Calculated properties

With MACE-MPA-0+D3(BJ) (machine-learned potential), we obtain for ScIn3Se4Te2 (Cm) a Voigt–Reuss–Hill shear modulus of 12.24 GPa, an aggregate Young's modulus Y (VRH) of 32.61 GPa and a ν (Hill average) of 0.332.
Calculations on Sr2Pd2SbAs (C2/m) with AM05 (remark: doubtful) yield an electronic DOS in a window of about ±0.4 eV centered on the Fermi energy of 0.636 states/eV per atom.
Calculations on CaAuAs (I4_1md) with PBEsol yield an enthalpy of formation of -0.81 eV/atom.
With MACE-MPA-0 (machine-learned potential), we obtain for HfCuSn (P6_3mc) (ε_[1-100] = -1%, uniaxial) (remark: without LO-TO splitting) a maximum zone-center phonon frequency (no LO-TO splitting) of 212 cm⁻¹.